Computed values

According to LDA (VWN), Ta2Nb2CN3 [P4/mmm, tetragonal] (pressure: 8 GPa) has a N(E) within ~0.2 eV of EF of 0.462 states/eV per atom. At the HSE level, a sheet of Tl2Ga2SSe3 shows a calculated bandgap energy of 1.71 eV. According to GGA-PBEsol, sodium hexafluoroarsenate(V) (NaAsF6) [Fm-3m, cubic] has a static dielectric constant of 3.5. At the EAM (force field) level, PtPdFe2 [C2/m, monoclinic] shows a frequency of the lowest Γ-point optical mode (negative values denote imaginary frequencies) of 95.02 1/cm.